Simulation summary

| Crystal | Space group | System | Theory | Remark | ⁷³Ge isotropic HF parameter a [MHz] | Anisotropic ⁷³Ge hyperfine coupling constant b (A∥ = a + 2b) [MHz] |
|---|---|---|---|---|---|---|
| diamond-cubic Ge | Fd-3m | N on Ge's site next to interstitial O, at the measured lattice, charge 0, spin 1/2, about C1 symmetry, nucleus: Ge with 4 Ge at 2.45 Å, 6.17 Å from the atom with the most spin | r2SCAN on HSE06 geometries | the isotropic part lacks core polarization | -11.0 | -1.08 |